Within DD-PBE0 on HSE06 geometries, Zn on Ga's site next to interstitial H in InGaZnO4 (P2/m) (Ga and Zn ordered in rows, charge +1, spin 1/2, about C1 symmetry, nucleus: H with 1 O at 0.97 Å, part of the defect, 3.55 Å from the atom with the most spin) is found to have a ¹H isotropic hyperfine coupling constant of -0.01 MHz, an electron–nuclear dipolar coupling A_dip of ¹H (A∥ = A_iso + 2A_dip) of 1.33 MHz and a local spin population from Voronoi analysis of 0.000 electrons.
the surface step Nb(CH3)3Cl2* + H* ⟶ Nb(CH3)2Cl2* + CH4* on NbSi2(10-12) terminated by Si was studied in harmonic transition-state theory on rev-vdW-DF2 (remark: this method missed its lab check on barriers), where its base-10 logarithm of the per-site forward rate constant in s⁻¹ at 200 °C and unit coverages equals 4.3, its base-10 logarithm of the per-site forward rate constant in s⁻¹ at 300 °C and unit coverages equals 6.0 and its base-10 logarithm of the per-site forward rate constant in s⁻¹ at 400 °C and unit coverages equals 7.1.
V_Si near the fully strained Si0.75Ge0.25/Si(001) heterointerface (depth 2.0 Å in Si (interface 1), site coordinated by 4 Si) was studied in HSE06 (remark: one site in one model; one charge is only metastable; a nearby site is lower; a lower state of another sort isn't counted; this method missed its lab check), where its (+1/0) charge transition level above the Si VBM equals 0.14 eV and its distance of the (+1/0) trap level below EC of Si equals 0.98 eV.
Interstitial C next to interstitial H in diamond cubic Si (Fd-3m) (charge +1, Cs symmetry, local vibrational mode: the 3rd highest of 7, a bend or wag of H across its bond to C) was studied in r2SCAN, where its KE(defect H)/KE(mode) equals 0.88, its KE(defect C)/KE(mode) equals 0.10 and its angle of the mode eigenvector to a ⟨100⟩ axis at the defect's hydrogen atom equals 3 deg.
A vacancy of Al next to a vacancy of N in wurtzite AlN (P63mc) (charge -1, spin 1/2, about Cs symmetry, nucleus: Al with 4 N at 1.88 to 1.90 Å, 3.02 Å from the atom with the most spin, mean of 2 alike) was studied in PBEsol on HSE06 geometries, where its aluminum-27 nuclear quadrupole coupling eQV_zz/h equals -2.15 MHz and its local spin population from Voronoi analysis equals 0.003 electrons.
Isopropoxodimethylaluminium adsorbed on methylated amorphous SiO2 as a model for SiOCH, with 2.8 Si–CH3 nm⁻² and 1.4 OH nm⁻² (A = 1.45 nm² per cell) was studied in transition-state theory on r2SCAN+rVV10 (remark: not checked against measurements; one patch of a glass that a learned potential made; the slab may have a lower form), where its activation energy for molecular desorption from the Arrhenius equation at 250 °C equals 1.31 eV, its log10 of the prefactor of molecular desorption in s⁻¹ at 250 °C equals 22.0, its 150 °C rate constant for desorption as the intact molecule, as log10(k/s⁻¹) equals 6.4, its 250 °C rate constant for desorption as the intact molecule, as log10(k/s⁻¹) equals 9.4, its 350 °C rate constant for desorption as the intact molecule, as log10(k/s⁻¹) equals 11.4 and its 450 °C rate constant for desorption as the intact molecule, as log10(k/s⁻¹) equals 12.9.
the reaction Pt(acac)2(g) + 1/2 Si2H6(g) → PtSi(s) + 2 CH3C(O)CHCCH2(g) + 1/2 H2(g) + 2 H2O(g) (acac: acetylacetonate) was studied in r2SCAN+rVV10//rev-vdW-DF2 (remark: this method missed its lab check, putting depositions too far uphill), where its electronic contribution to the reaction energy equals 0.88 eV, its reaction Gibbs energy at 200 °C with all gaseous species at partial pressures of 1 bar equals -1.73 eV, its reaction Gibbs energy at 300 °C with all gaseous species at partial pressures of 1 bar equals -2.24 eV and its reaction Gibbs energy at 400 °C with all gaseous species at partial pressures of 1 bar equals -2.75 eV.
Within ωB97M-V//PBE0-D3(BJ), the gas-phase reaction Ga(NEt2)3 → Ga(NHEt)(NEt2)2 + C2H4 (remark: not checked against measurements) is found to have a one-step activation enthalpy at 298 K of 268.0 kJ/mol, a single-step barrier height in Gibbs free energy at 298 K and 1 bar of 269 kJ/mol, a single-step barrier height in Gibbs free energy at 500 K and 1 bar of 269 kJ/mol and a single-step barrier height in Gibbs free energy at 700 K and 1 bar of 269 kJ/mol.
Within PBEsol (partly with r2SCAN force constants) + T-matrix and Boltzmann transport, C on O's site in MgO (Fm-3m) (charge +4, C relaxed off the site, like an interstitial beside a vacancy, no free-carrier scattering, 1e20 defects/cm³, 300 K, relaxation-time approximation) (remark: the same calculation in r2SCAN missed its lab check on dopants that give free carriers; the defect's scattering is probably a little low) is found to have a frequency at which the cumulative κL reaches 50% of its total of 5.0 THz and a MFP at the 50% point of the phonon thermal conductivity accumulation function of 26 nm.
An O atom (bonded to 3 In at 2.06 to 2.13 Å) in amorphous oxide with a metal composition of In:Ga:Zn = 10:1:1 (quenched sample no. 1, free of defects) was studied in HSE06 on r2SCAN geometries (remark: such values missed their lab check; a learned potential made the glass), where its ¹⁷O quadrupole coupling constant (C_Q) equals 4.59 MHz.
Mo(NH3)F6* → Mo(NH3)F5* + F* on the Mo/N-terminated β-Mo2N(001) surface was studied in rev-vdW-DF2 (remark: this method missed its lab check; the program warned about an electronic state), where its barrier height from the adsorbed reactant to the transition state equals 0.18 eV.
the third intermediate in the aqueous cleavage of the Zr-O bond of Zr(OH)3-OSi(OH)3 (a cluster model of a silicate of Zr) by H2O2 (keeping its O-O bond) (3 further explicit waters, etchant at 1 mol/L, a path on which the metal first binds the new group; at this point: with the bond whole and a new group other than water on the metal) was studied in B3LYP-D4/C-PCM, where its r(Zr–O_leaving) equals 2.578 angstrom.